Simulation summary

With HISS, we obtain for interstitial N in 4H-SiC [P63mc] (net spin 1 μB at charge 0 and 0 μB at charge -1, in a metastable form at charge -1) (remark: such values missed their lab check) a relaxation energy (charge 0, from the geometry of charge -1) of 1.18 eV, a Huang Rhys factor (charge 0, from the geometry of charge -1) of 24, an effective phonon energy (charge 0, along the 0/-1 configuration coordinate) of 46 meV, a relaxation energy (charge -1, from the geometry of charge 0) of 0.78 eV, a Huang Rhys factor (charge -1, from the geometry of charge 0) of 14 and an effective phonon energy (charge -1, along the 0/-1 configuration coordinate) of 53 meV.